{"compound": "nitrogen vacancy near the Si2N2O/Si(001) interface", "system": "2.6 Å from interface 2 in a-Si2N2O, coordinated by 3 Si", "method": "HSE06 hybrid DFT", "remark": "one site in one model; shallow levels aren't counted; the defect moves or rebonds away from this site; a lower state of another sort isn't counted", "thermodynamically stable charge state with the Fermi level at the Si valence band maximum [e]": 1, "q at E_F = E_CBM of Si [e]": 0.00}
{"compound": "non-crystalline Si4O5N2", "system": "one CO molecule, at one cell's bottleneck, in a ring of 6 Si, 3 N and 3 O atoms, centred 2.05 Å from the nearest atom of the undisturbed glass, closest contact O to O 2.47 Å, at the transition state", "method": "r2SCAN+rVV10", "remark": "a learned potential made the glass; for the intact gas, which may also react with the glass", "molecular Bader charge [e]": -0.07, "separation of the bonded atoms in the molecule [Å]": 1.139, "largest atomic displacement u_max (glass atoms only) [Å]": 0.56, "deformation energy of the glass [eV]": 0.49}